Simulation summary

compound, space group, case, method, remark, CBM effective mass [mₑ]
SnGeO4, I-4m2, -, WC, -, 0.22
Mg2Cd2CaZnO6, Cm, -, DFT (r2SCAN), -, 0.29
Ge2Bi3SbTe8, Pm, -, r2SCAN+rVV10, -, 0.11
RbTl3Ga4Se4Te4, C222, -, DFT (PBEsol), -, 0.17
cubic Cd₄O₈SiSn, F-43m, -, DFT (PBEsol), -, 0.19
Cu2ClBr, Pmc21, -, DFT-LDA, -, 0.14
monoclinic MgO₆Sn₅, Pm, "nanosheet, 2-layer stack", PBE+D3(BJ), -, 0.62
monoclinic PtS₄Sn, P2/m, -, PBE+D3(BJ), -, 0.47
monoclinic Ag₂BrCl₂Cs, P2₁/m, -, DFT (PBE), -, 0.47
NaAlSSe, R3m, -, DFT (r2SCAN), -, 0.39
rhombohedral ordered In₀.₈Al₀.₂P, R3m, -, LAK, -, 0.15
KLiNb2O6, R3, -, DFT (r2SCAN), -, 1.06
monoclinic AlGa₄InN₆, Cm, -, DFT-LDA, -, 0.17
orthorhombic BaO₆SrTiZr, Pmmm, -, optB88-vdW, -, 0.59
monoclinic GeSeSn₂Te₂, P2₁/m, -, DFT (PBE), doubtful: the gap is so narrow that the bands may be inverted, 0.10
orthorhombic BrCd₂Cl₃Hg₂P₄Zn₄, Fmm2, -, DFT-LDA, -, 0.17